DFT results

intermetallic Li4PdCdGa2 in R3m
functional: DFT-PBE
electronic density of states near the Fermi level (within about 0.2 eV): 0.324 states/eV per atom

gold niobium phosphide AuNbP2 in R-3m, in the AgNbP2 lattice
functional: DFT-PBEsol
electronic density of states near the Fermi level (within about 0.2 eV): 0.417 states/eV per atom
average electron speed at the Fermi level: 3.611 10⁵ m/s

Nb2W3C2N3 in P-6m2, -1% biaxial strain in the (0001) plane
functional: RPBE
electronic density of states near the Fermi level (within about 0.2 eV): 0.277 states/eV per atom

Ti3Mo2N5 in R-3m
functional: PW91
electronic density of states near the Fermi level (within about 0.2 eV): 0.499 states/eV per atom

intermetallic Mn7Co in Im-3m
functional: DFT-PBE
remark: doubtful
electronic density of states near the Fermi level (within about 0.2 eV): 1.507 states/eV per atom
spin polarization near EF: 83.51 %
highest spin magnetic moment among all atomic sites: 2.508 μ_B

niobium tungsten telluride NbWTe4 in P-6m2
functional: rev-vdW-DF2
electronic density of states near the Fermi level (within about 0.2 eV): 0.567 states/eV per atom

cubic lutetium dihydride, biaxially strained by +1% in the (111) plane
functional: WC
electronic density of states near the Fermi level (within about 0.2 eV): 0.195 states/eV per atom
average electron speed at the Fermi level: 7.116 10⁵ m/s

Ti3W3Zn4 in Amm2
functional: DFT (LDA)
electronic density of states near the Fermi level (within about 0.2 eV): 0.948 states/eV per atom

barium titanium vanadium sulfide Ba2TiVS6 in P-3m1
functional: DFT (r2SCAN)
remark: doubtful
electronic density of states near the Fermi level (within about 0.2 eV): 0.218 states/eV per atom
spin polarization near EF: 45.26 %
highest spin magnetic moment among all atomic sites: 0.457 μ_B

Ti4SiPd in P-6m2
functional: DFT-PBE
remark: doubtful
electronic density of states near the Fermi level (within about 0.2 eV): 0.929 states/eV per atom

intermetallic WNi2Al in Fm-3m
functional: DFT-PBEsol
electronic density of states near the Fermi level (within about 0.2 eV): 0.643 states/eV per atom
average electron speed at the Fermi level: 4.054 10⁵ m/s
VRH shear modulus G: 53.76 GPa
Young's modulus (Voigt–Reuss–Hill average): 149.7 GPa
C11: 251.7 GPa
C12: 220.9 GPa

L12 NbCo3 in Pm-3m
functional: SCAN
electronic density of states near the Fermi level (within about 0.2 eV): 0.703 states/eV per atom
average electron speed at the Fermi level: 3.063 10⁵ m/s

D022 vanadium trialuminide
functional: DFT-PBEsol
electronic density of states near the Fermi level (within about 0.2 eV): 0.211 states/eV per atom
average electron speed at the Fermi level: 2.149 10⁵ m/s

LuYCo4 in F-43m, no spin
functional: WC
electronic density of states near the Fermi level (within about 0.2 eV): 1.330 states/eV per atom

platinum palladium silicide PtPdSi4 in R-3m
functional: MS2
electronic density of states near the Fermi level (within about 0.2 eV): 0.441 states/eV per atom

titanium niobium aluminum carbide TiNbAlC in P-3m1, under uniaxial strain of +3.6% in the [0001] direction, other dimensions fixed
functional: SCAN
electronic density of states near the Fermi level (within about 0.2 eV): 0.286 states/eV per atom

Sn2SSe3 in P3m1, in the W2SSe3 lattice
functional: PBE+D3(BJ)
electronic density of states near the Fermi level (within about 0.2 eV): 0.503 states/eV per atom

intermetallic CoPd in R-3m, +1.5% strain applied along the [0001] axis
functional: revTPSS
electronic density of states near the Fermi level (within about 0.2 eV): 1.133 states/eV per atom
average electron speed at the Fermi level: 3.549 10⁵ m/s
spin polarization near EF: -73.28 %
highest spin magnetic moment among all atomic sites: 1.966 μ_B
observed: unstrained CoPd (phase not stated): ordered moment 1.97 μB (for Co, neutron diffraction)

GaInN2 in P-6m2
functional: DFT-PBE
remark: doubtful
electronic density of states near the Fermi level (within about 0.2 eV): 0.013 states/eV per atom

Pd3Ni3GeSi2 in P-6, biaxially strained by +1% in the (0001) plane
functional: DFT-PBE
electronic density of states near the Fermi level (within about 0.2 eV): 0.265 states/eV per atom
energy difference ΔE with respect to the unstrained lattice: 0.703 meV/atom
average in-plane stress (σxx + σyy)/2 (tensile > 0): 1.248 GPa

lead titanium niobium oxide Pb2TiNbO6 in P4/mmm, +4.5% [100]/[001] shear strain
functional: DFT-PBEsol
electronic density of states near the Fermi level (within about 0.2 eV): 0.240 states/eV per atom

lead ruthenium tin oxide Pb2RuSnO6 in P4/mmm
functional: DFT (r2SCAN)
electronic density of states near the Fermi level (within about 0.2 eV): 0.220 states/eV per atom
spin polarization near EF: -87.83 %
highest spin magnetic moment among all atomic sites: 1.464 μ_B

B2 CoFe in Pm-3m
functional: DFT (r2SCAN)
electronic density of states near the Fermi level (within about 0.2 eV): 0.348 states/eV per atom
average electron speed at the Fermi level: 6.594 10⁵ m/s
spin polarization near EF: -27.47 %
highest spin magnetic moment among all atomic sites: 3.037 μ_B
observed: ordered moment 2.9 μB (for Fe)

rhombohedral Sb in R-3m, -2% uniaxial strain along [11-20]
functional: DFT-PBE
remark: doubtful: the average over energy may be far from the value at the Fermi level itself, and can even change the other way
electronic density of states near the Fermi level (within about 0.2 eV): 0.077 states/eV per atom

zirconium titanium silicide ZrTi3Si4 in Pm, +2.25% [001]/[010] shear strain
functional: DFT-PBE
electronic density of states near the Fermi level (within about 0.2 eV): 0.315 states/eV per atom
energy difference ΔE with respect to the unstrained lattice: 3.500 meV/atom
τ: 3.219 GPa

rhombohedral lithium nickelate
functional: WC
electronic density of states near the Fermi level (within about 0.2 eV): 0.594 states/eV per atom
average electron speed at the Fermi level: 1.642 10⁵ m/s
spin polarization near EF: 99.98 %
highest spin magnetic moment among all atomic sites: 0.768 μ_B

calcium palladium silicide CaPd2Si2 in I4/mmm
functional: LAK
electronic density of states near the Fermi level (within about 0.2 eV): 0.512 states/eV per atom

Se in C2/m
functional: r²SCAN+D4
remark: doubtful
electronic density of states near the Fermi level (within about 0.2 eV): 0.122 states/eV per atom

Ti5CN4 in R-3m
functional: RPBE
electronic density of states near the Fermi level (within about 0.2 eV): 0.384 states/eV per atom

intermetallic Ag2CdPb in F-43m
functional: DFT (r2SCAN)
electronic density of states near the Fermi level (within about 0.2 eV): 0.336 states/eV per atom
average electron speed at the Fermi level: 10.92 10⁵ m/s

C15 ZrV2 in Fd-3m, -2.4% biaxial strain in the (001) plane
functional: LAK
electronic density of states near the Fermi level (within about 0.2 eV): 2.060 states/eV per atom

Ni2Pd in P-3m1
functional: DFT-PBEsol
electronic density of states near the Fermi level (within about 0.2 eV): 1.671 states/eV per atom
average electron speed at the Fermi level: 2.573 10⁵ m/s
spin polarization near EF: -76.83 %
highest spin magnetic moment among all atomic sites: 0.737 μ_B